[r2SCAN] Zr4InSiC2 (P-6m2): bare conduction-electron plasma energy Ep = 3.67 eV, minimum unscreened ħω_p over polarizations = 2.72 eV, position of the lowest plasmon resonance = 16.43 eV, solar absorptance at zero transmittance = 47 %, visible light transmittance of a 10 nm film = 28 %, bandwidth of hyperbolic dispersion = 0.00 eV